r²SCAN gives trigonal CaCu2S2 in P-3m1 a cell volume per atom of 17.1 Å³ per atom.
r²SCAN gives the (211) facet of orthorhombic YNi2Si in Pnma (NM calculation) an E_vac − E_F of 3.80 eV.
Experimentally, Cu2CdSiS4 (Pmn21) has a band gap of 2.45 eV (orthorhombic). HSE06 gives orthorhombic Cu2CdSiS4 in Pmn21 a theoretical minimum direct band gap of 2.38 eV and a bandgap calculated with spin–orbit coupling (SOC) of 2.37 eV.
r²SCAN predicts that beryllium in an interstitial position in orthorhombic Sc2Zn3Ga3 in Pmmm has a binding energy of an extra beryllium atom to the host lattice of -0.21 eV, a volume occupied by a single inserted Be atom of 6.1 Å3 and a ΔM_tot of the cell on adding one Be atom of 0.00 μB.
r²SCAN gives tetragonal Pd5Be4Zn in P4/mmm a shear modulus G of 82 GPa and an E of 214 GPa.
r2SCAN+rVV10 gives triclinic Na6GaAs3 in P-1 a density ρ of 2.99 g/cm3, an energy relative to competing phases of -28 meV per atom and a cohesive energy of 2.48 eV atom⁻¹.
HSEsol predicts that monoclinic Zn16Si16CSb31 in C2 has a formation enthalpy of 0.01 eV atom⁻¹.
derived from HSE06, and from the study of doping limits (r2SCAN, against HSE06's band edges) gives MgB4 in Pnma an energy difference between the n-type and p-type doping limits of 2.43 eV.
r²SCAN gives the (10-11) facet of hexagonal Zr5Sn3P in P63/mcm an E_vac − E_F of 3.74 eV.
r2SCAN+rVV10 gives orthorhombic palladium diselenide a shear modulus G of 22 GPa and an E of 58 GPa.
r2SCAN+rVV10 gives monoclinic Bi3SbTe6 in P21/m a bulk modulus B_0 of 26 GPa.
DD-r2SCANH with spin-orbit coupling predicts that Sr2SnO4 in P42/ncm has an E_g^dir − E_g (DD-r2SCANH) of 0.00 eV.
r²SCAN gives the (310) facet of monoclinic Gd3(BO3)2F3 in C2/c an ionization energy of 6.98 eV.
r2SCAN+rVV10 predicts that delafossite silver indium oxide has a formation enthalpy of -1.27 eV atom⁻¹.
r²SCAN gives triclinic PbMg8Zn3Te12 in P1 a high-frequency dielectric constant ε_∞ (r2SCAN) of 5.95.
r²SCAN predicts that monoclinic CuNbO3 in C2/m has a density ρ of 4.93 g/cm3, an energy relative to competing phases of 32 meV per atom and a cohesive energy of 5.91 eV atom⁻¹.
r2SCANh predicts that monoclinic CdTi8Sn15O32 in Cm has a cell volume per atom of 15.1 Å³ per atom.
r²SCAN gives tetragonal Sc8Zr24C in P4/mmm (NM calculation) a formation enthalpy of 0.01 eV atom⁻¹.
HSE06 predicts that rhombohedral Sb6O8S in R-3 has a theoretical E_gap of 2.83 eV.
r²SCAN gives the (11-1) facet of monoclinic Pd16B3 in C2/c an E_vac − E_F of 4.85 eV.
r2SCANh gives triclinic Ag4MnIr3(SO4)8 in P-1 a density ρ of 4.98 g/cm3.
r²SCAN predicts that orthorhombic TiRhGe in Pnma has a density ρ of 8.20 g/cm3, an energy relative to competing phases of 13 meV per atom, a cohesive energy of 5.49 eV atom⁻¹ and a D(E_F) of 0.79 per eV per atom.
r²SCAN predicts that the (0001) surface of Zr27VTe26 in P-6m2 has a surface energy γ of 1.36 J/m2.
the study of a defect (r2SCAN+rVV10, against HSE06's band edges) gives nickel in an interstitial position in monoclinic BiSb7Te12 in C2/m an energy of formation of the defect with the Fermi energy at the gap centre, in the growth limit that favours it of 1.21 eV and a ΔE_f of the interstitial (E_F at mid-gap, μ of the pure element) of 0.71 eV.